Calculated properties

Within a mean-field microkinetic model on optB88-vdW//rev-vdW-DF2 (worse than guessing on published processes), thermal ALD of NiSi on Ni/Si-terminated NiSi(010) (axes b < a < c) from Ni(acac)2, then Si2Cl6, then H2 (doses: 10 Pa for 2 s then 100 Pa for 10 s then 100 Pa for 10 s, with 5 s purges, acac: acetylacetonate) (remark: this model missed its lab check; the precursor already loosens a ligand as it lands; the model has no sink for the precursor's carbon, so any that stays limits growth; saturation is unsure, as dense layers rebuild the surface; no growth of NiSi, with solid SiO2 favoured; that may be false, as this functional puts deposition too far uphill) is found to have a net Ni growth per cycle (100 °C) of 0.00 atoms/nm², a net Si growth per cycle (100 °C) of 0.00 atoms/nm², a net Ni growth per cycle (200 °C) of 0.00 atoms/nm², a net Si growth per cycle (200 °C) of 0.00 atoms/nm², a net Ni growth per cycle (300 °C) of 0.00 atoms/nm² and a net Si growth per cycle (300 °C) of 0.00 atoms/nm².
thermal ALD of Ni on Ni(111) using NiCl2 and (CH3)3CNH2 (doses: 10 Pa for 2 s then 100 Pa for 10 s, with 5 s purges) was studied in a mean-field microkinetic model on r2SCAN+rVV10//rev-vdW-DF2 (worse than guessing on published processes) (remark: this model missed its lab check; growth may be false or begin too cold, as the functionals may put it too far downhill; no growth of Ni, with solid C favoured), where its net Ni growth per cycle (400 °C) equals 0.010 atoms/nm².